Simulation summary

Within r²SCAN, Y2VNi9 (P4/mmm) is found to have an interband ε2 averaged over 800–2500 nm of 38.
CaYbPBr (R3m) was studied in r2SCAN+rVV10, where its interband ε2 averaged over 800–2500 nm equals 4.7.
Within r²SCAN, TaRh6Pt5 (Cmmm) is found to have an interband ε2 averaged over 800–2500 nm of 76.
ZrMo2Al4 (I4/mmm) was studied in r²SCAN, where its interband ε2 averaged over 800–2500 nm equals 43.
Within r²SCAN, intermetallic HfTiMnIn (P4mm) is found to have an interband ε2 averaged over 800–2500 nm of 32.
Gd2CCl (R-3m) was studied in r²SCAN, where its interband ε2 averaged over 800–2500 nm equals 9.6.
calcium nickel phosphide (Ca2Ni3P4) (P-4m2) was studied in r²SCAN, where its interband ε2 averaged over 800–2500 nm equals 22.
lanthanum gold zinc silicide (La2Au4ZnSi3) (P-4m2) was studied in r²SCAN, where its interband ε2 averaged over 800–2500 nm equals 26.
silver gold germanide (AgAu5Ge) (P4/mmm) was studied in r²SCAN, where its interband ε2 averaged over 800–2500 nm equals 24.
Within r²SCAN, HfPd2Au2 (C2/m) is found to have an interband ε2 averaged over 800–2500 nm of 26.
intermetallic Sc3PdAu2In3 (P-62m) was studied in r²SCAN, where its interband ε2 averaged over 800–2500 nm equals 25.
tantalum gallium carbide (Ta3GaC) (Cmcm) was studied in r²SCAN, where its interband ε2 averaged over 800–2500 nm equals 34.
Ag2Sn3Se6 (C2/m) was studied in r²SCAN, where its interband ε2 averaged over 800–2500 nm equals 6.5.
Within r²SCAN, HfRu4Ga3 (Pmmm) is found to have an interband ε2 averaged over 800–2500 nm of 22.
Within r²SCAN, barium copper phosphide (Ba2Cu3P4) (Ibam) is found to have an interband ε2 averaged over 800–2500 nm of 4.8.
intermetallic SrRhCu2 (Pmmn) was studied in r²SCAN, where its interband ε2 averaged over 800–2500 nm equals 27.
Within r²SCAN, intermetallic Ni4GaAl3 (P4/mmm) is found to have an interband ε2 averaged over 800–2500 nm of 3.2.
CaGa3Ge (Cm) was studied in r²SCAN, where its interband ε2 averaged over 800–2500 nm equals 27.
Sc3Rh2Ga3Ge (P-62m) was studied in r²SCAN, where its interband ε2 averaged over 800–2500 nm equals 32.
Within r²SCAN, RhRuTe4 (P21/c) is found to have an interband ε2 averaged over 800–2500 nm of 8.7.
Within r²SCAN, Sr4Rh3C5 (C2/m) is found to have an interband ε2 averaged over 800–2500 nm of 14.
Within r²SCAN, intermetallic CaScZn10 (Pmmm) is found to have an interband ε2 averaged over 800–2500 nm of 27.
YNiIn6 (P4/mmm) was studied in r²SCAN, where its interband ε2 averaged over 800–2500 nm equals 46.
Within r²SCAN, intermetallic Pd5Sn2 (Cccm) is found to have an interband ε2 averaged over 800–2500 nm of 50.